Calculated properties

Q: What does r2SCAN meta-GGA give for Fe₃Ga₂ in #123?
A: The shear modulus is 71 GPa and the elastic modulus (E) is 184 GPa.

Q: What does DFT (PBEsol) give for MgO₁₂Te₃Zn₂ in #83?
A: The shear modulus is 30 GPa and the elastic modulus (E) is 80 GPa.

Task: estimate the r2SCAN meta-GGA result for Li₂MgSeSiTe₃ in #7.
Answer: shear modulus 13 GPa and elastic modulus (E) 33 GPa

Task: estimate the r2SCAN+rVV10 result for Ge3SeS2 in Pnma.
Answer: shear modulus 21 GPa and elastic modulus (E) 51 GPa

Q: What does r2SCAN+rVV10 give for BaHgSe in #129?
A: The shear modulus is 12 GPa and the elastic modulus (E) is 33 GPa.

Task: estimate the r2SCAN+rVV10 result for As₃In₅Li₂Te₄ in #119.
Answer: shear modulus 16 GPa and elastic modulus (E) 43 GPa

Q: What does r2SCAN+D4 give for moncheite (platinum ditelluride)?
A: The shear modulus is 34 GPa and the elastic modulus (E) is 84 GPa.

Task: estimate the r2SCAN+U result for Cr₇IrNb₈O₃₂ in #2.
Answer: shear modulus 105 GPa and elastic modulus (E) 265 GPa

Task: estimate the r2SCAN meta-GGA result for GaNa₃O₈P₂ in #2.
Answer: shear modulus 29 GPa and elastic modulus (E) 74 GPa

Task: estimate the r2SCAN meta-GGA result for Ir₂O₆Pt in #136.
Answer: shear modulus 85 GPa and elastic modulus (E) 232 GPa

Task: estimate the r2SCAN meta-GGA result for H₂O₆V₂Zn in #62.
Answer: shear modulus 51 GPa and elastic modulus (E) 131 GPa

Task: estimate the r2SCAN meta-GGA result for Mo₃O₃₆Sc₁₇Tc in #1.
Answer: shear modulus 78 GPa and elastic modulus (E) 206 GPa

Task: estimate the r2SCAN meta-GGA result for Ca₃NTe in #221.
Answer: shear modulus 40 GPa and elastic modulus (E) 97 GPa

Task: estimate the r2SCAN meta-GGA result for FeNbSn in #216.
Answer: shear modulus 74 GPa and elastic modulus (E) 187 GPa

Task: estimate the r2SCAN meta-GGA result for C₂Hf₃N in #164.
Answer: shear modulus 201 GPa and elastic modulus (E) 479 GPa

Q: What does r2SCAN meta-GGA give for Ba₄O₇ in #12?
A: The shear modulus is 38 GPa and the elastic modulus (E) is 96 GPa.

Q: What does r2SCAN+rVV10 give for Cs2Rb2PdTe2Cl2 in Cmmm?
A: The shear modulus is 8 GPa and the elastic modulus (E) is 22 GPa.

Task: estimate the r2SCAN+rVV10 result for HgS₁₆Sn₁₅ in #36.
Answer: shear modulus 19 GPa and elastic modulus (E) 48 GPa

Task: estimate the r2SCAN+rVV10 result for Cl₅Pb₂Tl in #14.
Answer: shear modulus 13 GPa and elastic modulus (E) 34 GPa

Task: estimate the r2SCAN meta-GGA result for Ba₃Mo₂O₉ in #167.
Answer: shear modulus 27 GPa and elastic modulus (E) 73 GPa

Q: What does r2SCAN+U give for tricalcium tungstate in #146?
A: The shear modulus is 58 GPa and the elastic modulus (E) is 151 GPa.

Q: What does r2SCAN meta-GGA give for Au₂Ba₂Pt in #63?
A: The shear modulus is 16 GPa and the elastic modulus (E) is 44 GPa.

Task: estimate the r2SCAN meta-GGA result for Mg₂Ni₉Th in #166.
Answer: shear modulus 68 GPa and elastic modulus (E) 177 GPa

Q: What does r2SCAN meta-GGA give for Cu₉In₂Sr in #127?
A: The shear modulus is 42 GPa and the elastic modulus (E) is 111 GPa.

Task: estimate the DFT-LDA result for CoGa₂NiTh in #129.
Answer: shear modulus 39 GPa and elastic modulus (E) 109 GPa

Task: estimate the r2SCAN+rVV10 result for CsAg4Sb2 in R-3m.
Answer: shear modulus 15 GPa and elastic modulus (E) 40 GPa

Task: estimate the r2SCAN+rVV10 result for OsIr2 in P4/mmm.
Answer: shear modulus 267 GPa and elastic modulus (E) 657 GPa

Q: What does r2SCAN+rVV10 give for ThS in Fm-3m?
A: The shear modulus is 42 GPa and the elastic modulus (E) is 113 GPa.

Task: estimate the r2SCAN meta-GGA result for InMg₂O₁₆SbTeZn₇ in #20.
Answer: shear modulus 64 GPa and elastic modulus (E) 168 GPa

Experiment gives BaO (rock salt, Fm-3m) a shear modulus of 36.7 GPa (280 K, adiabatic, Hill average of single-crystal constants, ultrasonic pulse).
Task: estimate the r2SCAN+rVV10 result for barium oxide in #216.
Answer: shear modulus 8 GPa and elastic modulus (E) 22 GPa

Q: What does DFT (PBEsol) give for KNbF6 in Fm-3m?
A: The shear modulus is 5 GPa and the elastic modulus (E) is 14 GPa.

Q: What does r2SCAN meta-GGA give for MgTb in #221?
A: The shear modulus is 21 GPa and the elastic modulus (E) is 53 GPa.